Calculations on the reaction [C6H5S]* + Ru(tmm)(CO)3 → [C6H5S]Ru(tmm)(CO)2* + CO (Ru(tmm)(CO)3 = tricarbonyl(trimethylenemethane)ruthenium) at a full inhibitor layer of benzenethiol (bound by PhSH → C6H5S* + ½ H2; 2.8 per nm²) on bare TiN(100) (1.78 nm² cell) with r²SCAN+rVV10 (remark: a spectator ligand has slipped on or left its metal; an unconfirmed saddle) yield a QTAIM charge of the reacting S atom at the transition state of -0.36 e, a QTAIM charge of the reacting Ru atom at the transition state of 0.94 e and a QTAIM charge of the reacting C atom at the transition state of 0.99 e.